RPBE predicts that the (10-11) surface plane of Er2Cu11Ga6 [R-3m, #166] has a DFT-RPBE adsorption energy E_ad of molecularly adsorbed H2 of -0.08 eV.
RPBE predicts that the (10-10) surface plane of Ti2SiC MAX phase has a DFT-RPBE adsorption energy E_ad of molecularly adsorbed H2 of -0.15 eV.